Calculated properties

* monoclinic zirconium oxide, Rh_Zr, spin-polarized, total moment 0 μB at charge state -1 and 1 μB at charge state -2: HISS (remark: one charge is never the lowest (negative U); such values missed their lab check) relaxation energy in charge state -1, from the equilibrium geometry of charge state -2 1.50 eV, Huang–Rhys factor on the q = -1 potential energy surface, starting from the q = -2 structure 29, ħΩ (charge -1, -1/-2 configuration coordinate) 47 meV, relaxation energy in charge state -2, from the equilibrium geometry of charge state -1 1.40 eV, Huang–Rhys factor on the q = -2 potential energy surface, starting from the q = -1 structure 31, ħΩ (charge -2, -1/-2 configuration coordinate) 40 meV
* Si (elemental silicon), Na_i–Pt_Si center, spin-polarized, total moment 0 μB at charge state +1 and 1 μB at charge state 0: hybrid DFT (HSE06) (remark: the spin is unsure; such values missed their lab check) relaxation energy in charge state +1, from the equilibrium geometry of charge state 0 0.16 eV, Huang–Rhys factor on the q = +1 potential energy surface, starting from the q = 0 structure 8.2, ħΩ (charge +1, +1/0 configuration coordinate) 20 meV, relaxation energy in charge state 0, from the equilibrium geometry of charge state +1 0.14 eV, Huang–Rhys factor on the q = 0 potential energy surface, starting from the q = +1 structure 11, ħΩ (charge 0, +1/0 configuration coordinate) 12 meV
* monoclinic hafnium dioxide, S_O, 3-coordinate O site, mean O–Hf bond length 2.08 Å, spin-only moments 0 μB (charge +6) and 1 μB (charge +5), charge +5 in a higher-lying local minimum: HISS (remark: it has rearranged away from the named sites; the same atoms are lower as another defect; one charge is never the lowest (negative U); an unsure charge correction; such values missed their lab check) relaxation energy in charge state +6, from the equilibrium geometry of charge state +5 3.06 eV, Huang–Rhys factor on the q = +6 potential energy surface, starting from the q = +5 structure 48, ħΩ (charge +6, +6/+5 configuration coordinate) 62 meV, relaxation energy in charge state +5, from the equilibrium geometry of charge state +6 1.66 eV, Huang–Rhys factor on the q = +5 potential energy surface, starting from the q = +6 structure 48, ħΩ (charge +5, +6/+5 configuration coordinate) 31 meV
* InGaZnO4 in P2/m, Ir on Ga's site, with its cations ordered, net spin 1 μB at charge +1 and 2 μB at charge 0: DFT (r2SCAN) (remark: such values missed their lab check) relaxation energy in charge state +1, from the equilibrium geometry of charge state 0 1.00 eV, Huang–Rhys factor on the q = +1 potential energy surface, starting from the q = 0 structure 23, ħΩ (charge +1, +1/0 configuration coordinate) 39 meV, ħΩ (charge 0, +1/0 configuration coordinate) 31 meV
* monoclinic gallia, N_O, 3-coordinate O site, mean O–Ga bond length 1.91 Å, spin-only moments 0 μB (charge +3) and 1 μB (charge +2), charge +3 in a higher-lying local minimum: HISS (remark: one charge is never the lowest (negative U); a lower electronic state was found; such values missed their lab check) relaxation energy in charge state +3, from the equilibrium geometry of charge state +2 1.61 eV, Huang–Rhys factor on the q = +3 potential energy surface, starting from the q = +2 structure 41, ħΩ (charge +3, +3/+2 configuration coordinate) 35 meV, relaxation energy in charge state +2, from the equilibrium geometry of charge state +3 1.69 eV, Huang–Rhys factor on the q = +2 potential energy surface, starting from the q = +3 structure 43, ħΩ (charge +2, +3/+2 configuration coordinate) 36 meV
* alpha-aluminium oxide, Ir_i, N↑ − N↓ equivalent to 0 μB at q = +3 and 1 μB at q = +2, higher-lying local minimum at q = +2: hybrid DFT (HSE06) (remark: the same atoms are lower as another defect; such values missed their lab check) relaxation energy in charge state +3, from the equilibrium geometry of charge state +2 1.90 eV, Huang–Rhys factor on the q = +3 potential energy surface, starting from the q = +2 structure 28, ħΩ (charge +3, +3/+2 configuration coordinate) 60 meV, relaxation energy in charge state +2, from the equilibrium geometry of charge state +3 1.85 eV, Huang–Rhys factor on the q = +2 potential energy surface, starting from the q = +3 structure 31, ħΩ (charge +2, +3/+2 configuration coordinate) 53 meV
* 4H-carborundum, Si_C, quasi-cubic C site, spin moment 1 μB in charge state +1 and 0 μB in charge state 0: DFT (r2SCAN) (remark: such values missed their lab check) relaxation energy in charge state +1, from the equilibrium geometry of charge state 0 0.19 eV, Huang–Rhys factor on the q = +1 potential energy surface, starting from the q = 0 structure 2.5, ħΩ (charge +1, +1/0 configuration coordinate) 59 meV, relaxation energy in charge state 0, from the equilibrium geometry of charge state +1 0.27 eV, Huang–Rhys factor on the q = 0 potential energy surface, starting from the q = +1 structure 3.3, ħΩ (charge 0, +1/0 configuration coordinate) 71 meV
* alpha-quartz SiO2 in P3221, As on O's site, net spin 1 μB at charge 0 and 0 μB at charge -1: hybrid DFT (HSE06) (remark: a lower state was found; such values missed their lab check) relaxation energy in charge state 0, from the equilibrium geometry of charge state -1 0.98 eV, Huang–Rhys factor on the q = 0 potential energy surface, starting from the q = -1 structure 19, ħΩ (charge 0, 0/-1 configuration coordinate) 39 meV, relaxation energy in charge state -1, from the equilibrium geometry of charge state 0 0.97 eV, Huang–Rhys factor on the q = -1 potential energy surface, starting from the q = 0 structure 19, ħΩ (charge -1, 0/-1 configuration coordinate) 40 meV
* diamond-cubic Ge in Fd-3m, Cr on Ge's site, net spin 2 μB at charge 0 and 3 μB at charge -1: DD-r2SCAN (remark: may be a broken-symmetry spin state; such values missed their lab check) relaxation energy in charge state 0, from the equilibrium geometry of charge state -1 0.12 eV, Huang–Rhys factor on the q = 0 potential energy surface, starting from the q = -1 structure 12, ħΩ (charge 0, 0/-1 configuration coordinate) 10 meV, relaxation energy in charge state -1, from the equilibrium geometry of charge state 0 0.08 eV, Huang–Rhys factor on the q = -1 potential energy surface, starting from the q = 0 structure 8.3, ħΩ (charge -1, 0/-1 configuration coordinate) 10 meV
* GaN (gallium mononitride), v_N, spin-polarized, total moment 0 μB at charge state +1 and 1 μB at charge state 0: DFT (r2SCAN) (remark: one charge would lose its carrier to a band; from an extrapolated curve; such values missed their lab check) relaxation energy in charge state 0, from the equilibrium geometry of charge state +1 0.64 eV, Huang–Rhys factor on the q = 0 potential energy surface, starting from the q = +1 structure 23
* beta-trisilicon tetranitride, Re_Si, N↑ − N↓ equivalent to 1 μB at q = -4 and 2 μB at q = -5, higher-lying local minimum at q = -4: hybrid DFT (HSE06) (remark: one charge is never the lowest (negative U); a lower electronic state was found; an unsure charge correction; such values missed their lab check) relaxation energy in charge state -4, from the equilibrium geometry of charge state -5 0.62 eV, Huang–Rhys factor on the q = -4 potential energy surface, starting from the q = -5 structure 13, ħΩ (charge -4, -4/-5 configuration coordinate) 37 meV, relaxation energy in charge state -5, from the equilibrium geometry of charge state -4 0.67 eV, Huang–Rhys factor on the q = -5 potential energy surface, starting from the q = -4 structure 13, ħΩ (charge -5, -4/-5 configuration coordinate) 40 meV
* 2H-tungsten(IV) selenide in P63/mmc, No. 194, Be_W: hybrid DFT (HSE06) (remark: a lower state may be missing; unreliable, as a larger cell changes the relaxation energy greatly) reorganisation energy λ for hole capture by a centre of charge -2 0.11 eV, average phonon energy for hole capture in charge state -2 13 meV
* HfSiO4 (hafnium(IV) silicate) in I41/amd, No. 141, v_Si, N↑ − N↓ equivalent to 1 μB at q = -1 and 2 μB at q = -2, higher-lying local minimum at q = -1: DD-r2SCAN (remark: may be a broken-symmetry spin state; one charge is never the lowest (negative U); the spin is unsure; such values missed their lab check) relaxation energy in charge state -1, from the equilibrium geometry of charge state -2 1.60 eV, Huang–Rhys factor on the q = -1 potential energy surface, starting from the q = -2 structure 52, ħΩ (charge -1, -1/-2 configuration coordinate) 26 meV, relaxation energy in charge state -2, from the equilibrium geometry of charge state -1 1.59 eV, Huang–Rhys factor on the q = -2 potential energy surface, starting from the q = -1 structure 50, ħΩ (charge -2, -1/-2 configuration coordinate) 27 meV
* cubic diamond (carbon), Hf_C, spin-polarized, total moment 1 μB at charge state +1 and 0 μB at charge state 0: HISS (remark: such values missed their lab check) relaxation energy in charge state +1, from the equilibrium geometry of charge state 0 0.32 eV, Huang–Rhys factor on the q = +1 potential energy surface, starting from the q = 0 structure 8.3, ħΩ (charge +1, +1/0 configuration coordinate) 39 meV, relaxation energy in charge state 0, from the equilibrium geometry of charge state +1 0.33 eV, Huang–Rhys factor on the q = 0 potential energy surface, starting from the q = +1 structure 7.8, ħΩ (charge 0, +1/0 configuration coordinate) 42 meV